r2SCAN+rVV10 run on a shorted capacitor of wurtzite Al0.67Sc0.33N (0001) between Ru-ended RuAl(001) electrodes, 8 cation planes thick, ordered alloy with zigzag chains of the rarer cation, CsCl-type RuAl strained to fit the film, abrupt single-domain model, planes counted from the interface that the polarization points away from (remark: not checked against measurements; the electrode is strained by up to 5.5%) finished: Fermi-level density of states of cation layer 7 = 0.0083 per eV per cation, Fermi-level density of states of cation layer 8 = 0.034 per eV per cation
transition-state theory on PBEsol run on single Pd adatom at an A-type step on Pd(111) (remark: the same calculation in r2SCAN+rVV10 missed its lab check on barriers) finished: periphery-diffusion hopping rate per path along the foot of the step at 25 °C = 5700 s⁻¹, periphery-diffusion hopping rate per path along the foot of the step at 100 °C = 330000 s⁻¹, periphery-diffusion hopping rate per path along the foot of the step at 250 °C = 3.4e+07 s⁻¹, periphery-diffusion hopping rate per path along the foot of the step at 400 °C = 4.5e+08 s⁻¹
GGA-PBEsol run on Hf2Si (I4/mcm, #140), r2SCAN structure finished: specific Sharvin conductance, (001) plane = 0.547 ×10¹⁵ S/m², specific Sharvin conductance, (100) plane = 0.290 ×10¹⁵ S/m², specific Sharvin conductance, (110) plane = 0.285 ×10¹⁵ S/m², specific Sharvin conductance, (101) plane = 0.478 ×10¹⁵ S/m², specific Sharvin conductance, (111) plane = 0.434 ×10¹⁵ S/m²
r²SCAN run on TiN (Fm-3m, #225), slip by 1/2[1-10] on the (110) plane, under 2% tensile biaxial strain in the plane finished: Burgers vector magnitude of the slip = 3.053 angstrom
LAK on r2SCAN geometries run on amorphous Ga-Zn-O with Ga:Zn = 1:5, Zn atom (neighbours O at 1.93, 1.95, 1.97 and 2.07 Å; nearest metal Zn at 2.77 Å; 2.82 Å from the defect) at an O vacancy (charge +1; the missing O was bonded to 1 Ga and 2 Zn; nearest metals Zn at 1.7 Å, Zn at 1.8 Å, Ga at 2.5 Å, Zn at 2.7 Å and Zn at 2.8 Å) (remark: a learned potential made the glass; this form is never the stable one in HSE06) finished: spin-up minus spin-down s-electron count in the atomic PAW sphere = -0.004 electrons, p-electron spin moment of the atom within its PAW sphere = -0.003 electrons, l = 2 spin population in the atom's PAW augmentation sphere = 0.010 electrons
r2SCAN+rVV10 run on bare Mo(110), full inhibitor layer of pivalic acid (bound by tBuCOOH → C5H9O* + O* + ½ H2), 1.54 nm² cell, 2.6 molecules per nm² (remark: the first product reacted further) finished: average C-Mo bond length to the surface = 2.29 angstrom, average O-Mo bond length to the surface = 2.19 angstrom, average Bader partial charge of the largest surface-bound fragment of a molecule = -1.16 e, Δμ per cell vs. the uninhibited surface (positive for positive end outward) = 0.79 e Å
r2SCAN+rVV10 run on Pca2_1 ZrO2 (101) slab in vacuum (8 cation layers), polar axis c, with 2 H2O taken up on each face per 37 Å² cell (remark: not checked against measurements; it may have no barrier to the lower form; only metastable) finished: cation interlayer distance d_1,2, counted from the positive polar face = 1.557 angstrom, cation interlayer distance d_2,3, counted from the positive polar face = 1.926 angstrom, cation interlayer distance d_3,4, counted from the positive polar face = 1.815 angstrom, cation interlayer distance d_4,5, counted from the positive polar face = 1.860 angstrom, cation interlayer distance d_5,6, counted from the positive polar face = 1.842 angstrom, cation interlayer distance d_6,7, counted from the positive polar face = 1.900 angstrom
scalar-relativistic r2SCAN run on Cu–Br pair (neutral atoms, isolated), lowest electronic state found, relative to the separate atoms (remark: not checked against measurements) finished: two-body interaction energy at 1.2 Å separation = 36.59 eV, two-body interaction energy at 1.3 Å separation = 21.68 eV, two-body interaction energy at 1.4 Å separation = 12.12 eV, two-body interaction energy at 1.5 Å separation = 5.950 eV, two-body interaction energy at 1.6 Å separation = 1.999 eV, two-body interaction energy at 1.8 Å separation = -2.003 eV